First-principles data

Crystal & Space group & Case & Theory & Outer atoms move out from slab middle (La) [Å] & Outer atoms move out from slab middle (Ru) [Å] \\
\hline
LaRu$_{3}$Si$_{2}$ (10$\bar{1}$0) surface & #191 & terminated by half a plane of LaRu over Si & r2SCAN meta-GGA & -0.47 & -0.08 \\